Computed values

* GaAlAs2 (space group P-4m2) in which Te replaces 3.12% of the As atoms (6.8×10²⁰ cm⁻³), ordered alloy, periodic dopants in charge state q = 0, undoped lattice parameters from r2SCAN, w/o SOC: LAK on r²SCAN geometries (remark: the same calculation in HSE06 missed its lab check; the sampled k-points may miss some valleys) increase in the absorption threshold energy on adding the same number of electrons to the undoped host in jellium 0.248 eV, optical effective mass m*_opt of the dopant-free host with as many extra electrons and a uniform neutralizing background 0.354 m_e, unscreened plasma energy Ep of the undoped host with an equal conduction-electron density on a uniform positive background 1.63 eV
* amorphous phase of In-Ga-Zn-O with 1:4:1 cation stoichiometry, Ga atom (with a share of the trapped electrons; neighbours O at 1.94, 1.94, 1.95 and 2.22 Å; nearest metal Ga at 2.42 Å; 1.72 Å from the defect) at an O vacancy (charge 0; the missing O was bonded to 3 Ga; nearest metals Ga at 1.2 Å, Ga at 1.7 Å, Ga at 3.0 Å, Zn at 3.1 Å and Ga at 3.5 Å): r²SCAN (remark: a learned potential made the glass) additional s electron count in the atom's sphere compared with its defect-free value 0.11
* one Zr atom filling a single Nb vacancy 4.1 Å beneath the Si-terminated (10-12) facet of NbSi2: RPBE on rescaled rev-vdW-DF2 geometries (remark: the same calculation in rev-vdW-DF2 missed its lab check on pure metals) E_sub (Zr replacing Nb, solid Zr and Nb as references) 0.23 eV
* shorted capacitor of wurtzite AlN (0001) on Pt(111) and under Ti-ended TiN(111), 8 cation planes thick, fcc Pt and rock-salt TiN strained to fit the film, abrupt single-domain model, polarized toward the top interface: LDA on r²SCAN+rVV10 geometries (remark: not checked against measurements; an electrode reconstructed) out-of-plane electric field Ez inside the film (negative if antiparallel to P) -4.7 MV/cm
* cubic AlAs (No. 216), Zn_i at the 30° As-core Shockley partial, Burgers vector 1/6⟨112⟩, line along ⟨110⟩, glide plane (111), core structure: glide set, with its core atoms paired along the line, one defect per 16.1 Å of line: dielectric-dependent r²SCAN hybrid on r²SCAN geometries (remark: the same calculation in r2SCAN missed its lab check in Si) defect–dislocation binding energy at midgap EF, q = 0 at the core and q = +2 in the bulk, positive for attraction 2.43 eV
* bixbyite In2O3 (No. 206), indium-site silver (Ag_In), indium site having 6 oxygen neighbours, mean distance 2.19 Å, excess of spin-up over spin-down worth 1 μB at charge +1 and 0 μB at charge 0, charge +1 relaxed to a metastable form: HSE (remark: the host also self-traps holes; such energies were too low in their lab check) vertical luminescence energy for valence-band hole capture, initial defect charge 0 0.07 eV, vertical photoionization energy for hole emission from charge state +1 1.52 eV
* a Si vacancy near the interface of SiO2 on relaxed Si0.5Ge0.5(001), 0.8 Å into the Si0.5Ge0.5 from interface 2, at a site bonded to 1 Ge + 2 O + 1 Si: HISS (remark: one site in one model; includes a wider rearrangement of the stack; the same calculation in HSE06 missed its lab check) effective correlation energy U_eff at charge state +1 0.35 eV
* amorphous SiO2 surface with 4.1 OH groups per nm², band of the Mo-O stretch of O bonded to Mo (one mode per cell) at the reacting site before the step O-H* + O-MoOCl3* → (O)2MoOCl2* + HCl (earlier: MoOCl4 binds at O-H and loses Cl as HCl), 1.5 nm² supercell: GGA-PBEsol (remark: one small patch, and a learned potential made the glass) bond length averaged over the stretching bonds 1.662 Å
* amorphous GaZnO_x (Ga/Zn = 1/1), Ga atom (bonded to 4 O; 3.47 Å from the defect) at an O vacancy holding one H (charge -1; as H on metal; the missing O was bonded to 2 Ga and 1 Zn; nearest metals Ga at 1.2 Å, Ga at 1.7 Å, Zn at 2.7 Å, Ga at 3.5 Å and Zn at 3.6 Å): r²SCAN (remark: not checked against measurements; a learned potential made the glass; metals trap two of the electrons; without the cell's charged background, about 0.2 eV higher per unit of positive charge; with the core hole its sign may differ) initial-state chemical shift of the Ga 1s binding energy from its mean in the defect-free film 0.50 eV, initial-state chemical shift of the Ga 1s XPS binding energy from the same atom's defect-free value 0.14 eV
* gas-phase formation of B(CH3)(OCH3)2 and CH4 from B(CH3)2(OCH3) and CH3OH by protonolysis: transition-state theory with Eckart tunneling on r²SCAN-D4//ωB97X-D3(BJ) (remark: the same calculation in ωB97M-V missed its lab check on rates) base-10 logarithm of the limiting high-pressure rate constant k∞ in cm³ molecule⁻¹ s⁻¹ at 100 °C -28.8, base-10 logarithm of the limiting high-pressure rate constant k∞ in cm³ molecule⁻¹ s⁻¹ at 200 °C -26.0, base-10 logarithm of the limiting high-pressure rate constant k∞ in cm³ molecule⁻¹ s⁻¹ at 300 °C -24.1, base-10 logarithm of the limiting high-pressure rate constant k∞ in cm³ molecule⁻¹ s⁻¹ at 400 °C -22.6
* tetragonal WSi2 (No. 139), tungsten-site zirconium (Zr_W): RPBE on r²SCAN geometries (remark: not checked against measurements; may not be converged with the cell's size) solution energy of Zr relative to bulk Zr and bulk W 0.30 eV
* amorphous phase of In-Ga-Zn-O with 1:2:1 cation stoichiometry, O atom (neighbours In at 2.10 Å (which has 5 O), In at 2.14 Å (6 O), In at 2.19 Å (6 O), In at 2.23 Å (6 O)), pristine, quenched model 5, 1 eV broadening, energies calibrated against the measured ZnO peak: r²SCAN with half a core hole (remark: not checked against measurements; a learned potential made the glass) O K-edge absorption cross section at the 1st of 3 peaks 1.48 Mb, cross section at the 2nd of 3 maxima in the O K-edge NEXAFS 0.71 Mb, σ_peak (O K-edge XAS, peak 3 of 3) 0.97 Mb
* bond scission in adsorbed SiHCl2 yielding SiHCl* + Cl* on the Si/Ti-terminated (131) plane of the C54 polymorph of TiSi2 (Miller indices for a < b < c): harmonic transition-state theory on r²SCAN+rVV10//rev-vdW-DF2 (remark: the same calculation in rev-vdW-DF2 missed its lab check on barriers; no saddle, as the path falls straight to the products) decadic logarithm of the forward rate coefficient in s⁻¹ at 200 °C 13.0, decadic logarithm of the forward rate coefficient in s⁻¹ at 300 °C 13.1, decadic logarithm of the forward rate coefficient in s⁻¹ at 400 °C 13.1, log10 of the reverse rate constant in s⁻¹ at 300 °C, per site at unit coverages 3.3
* reaction Ir(cod)(Cp)* → Ir(cod)* + (Cp)* on Ir(211), cod: 1,5-cyclooctadiene: harmonic transition-state theory on rev-vdW-DF2 (remark: this method missed its lab check on barriers; the path may rise further; only an estimate, as no saddle converged) log10 of the reverse rate constant in s⁻¹ at 300 °C, per site at unit coverages -16.6
* pristine Cu(110), Cl atom (bonded to 2 Cu of the surface) of the adsorbed product of the step SiH2Cl2 → SiH2Cl* + Cl*, surface coverage 0.93 nm⁻²: r²SCAN+rVV10 (remark: the product may have lower forms) chlorine–copper bond distance to the surface 2.24 Å, height relative to the topmost heavy atom of the surface before adsorption 1.9 Å
* clean monoclinic ZrO2(001), ordered monolayer of the alcohol C18H38O (R-OH → RO* + H*, R = octadecyl, H* on a surface anion): rev-vdW-DF2 (remark: this kind of calculation missed its lab check) preferred areal density based on per-molecule energy (2.48 versus 3.73) 2.48 molecules/nm²